r²SCAN predicts that Zr2TaAl [P4/mmm] has a plasma energy ħω_p of 4.26 eV, an rms electron group velocity at E_F of 3.66 ×10⁵ m/s, a ρ_0λ product of 10.6 ×10⁻¹⁶ Ω m², a ħω_p,min of 2.62 eV, an ω_p,max of 4.88 eV and a resistivity–mean free path product along the best axis of 8.25 ×10⁻¹⁶ Ω m².

r²SCAN predicts that BaGa2 [Imma] has a modulus of rigidity of 28.9 GPa, a Young's modulus of 69.1 GPa, a Poisson ratio of 0.20, a D_calc of 5.93 g/cc, a B of 37.1 GPa and an elastic anisotropy (universal index) of 0.77.

r2SCAN+rVV10 predicts that Tl3Ca2CeS6 [C2/m] has a theoretical band gap including spin-orbit coupling of 0.00 eV.

r2SCAN+U predicts that V2OF5 [P1] has a m_e* (DOS) of 8.3 m_e, a conduction band effective density of states N_c at 300 K of 6e+20 cm⁻³, an energy separation to the next conduction band of the same spin of 0.15 eV, an effective mass (holes) of 13 m_e, a DOS effective mass m*_DOS (holes) of 9.7 m_e and a hole effective density of states (Nv) at 300 K of 7.6e+20 cm⁻³.

r²SCAN predicts that La3Cu2Ge3 [Cmcm] has a resistivity–mean free path product along the worst axis of 48.1 ×10⁻¹⁶ Ω m².

r²SCAN gives K4YPu3O12 [I4/mmm] a m_h* (ab plane) of 8.9 m_e and an effective hole mass along the crystallographic c axis of 1.9 m_e.

r²SCAN gives Ba2Au4In3Bi [P-4m2] an unsigned quadrupole coupling constant (QCC) of Bi of 403 MHz and a position of the highest-frequency peak in the bismuth NQR spectrum of 67.1 MHz.

r²SCAN predicts that HfTiNi4Al2 [P-6m2] has an average Hf Bader charge of 1.68 e, an average Ti Bader charge of 1.46 e, an average Ni Bader charge of -1.64 e and an average Al Bader charge of 1.71 e.

r²SCAN gives TiTaFeRu [F-43m] a minimum Ta–Fe interatomic distance of 2.67 Å, a minimum Ta–Ru interatomic distance of 2.67 Å and a minimum Ti–Fe interatomic distance of 2.67 Å.

r²SCAN predicts that Mg2GaCrN4 [Pmn21] has a bulk elastic modulus of 156 GPa.

r²SCAN predicts that Ba2CaMoO6 [C2/m] has a theoretical electronic band gap of 2.58 eV.

r²SCAN gives Mg5RhIr2 [Pbam] an average atomic basin volume of magnesium from Bader analysis of 5.6 Å^3, an average atomic basin volume of rhodium from Bader analysis of 28.7 Å^3 and an average atomic basin volume of iridium from Bader analysis of 34.9 Å^3.

r²SCAN predicts that YNiZn [P-62m] has a small-sphere absorption in water over the 400–700 nm range of 17 μm²/μm³ and a small-sphere absorption in water over the 700–1350 nm range of 5.5 μm²/μm³.

HSE06 predicts that RbScTi2O6 [C2/c] has a theoretical smallest direct gap of 4.93 eV and a theoretical band gap including spin-orbit coupling of 4.89 eV.

r2SCAN+U+rVV10 gives RbCr2F12 [P1] a plasma energy ħω_p of 0.36 eV, an rms electron group velocity at E_F of 0.35 ×10⁵ m/s, a ρ_0λ product of 142 ×10⁻¹⁶ Ω m², a ħω_p,min of 0.24 eV, an ω_p,max of 0.47 eV and a resistivity–mean free path product along the best axis of 82.6 ×10⁻¹⁶ Ω m².

r²SCAN gives MgIrP [Pnma] a CIELAB lightness of 69, a colour parameter a* of 6, a b* of 1 and a chroma in the CIE L*a*b* colour space of 6.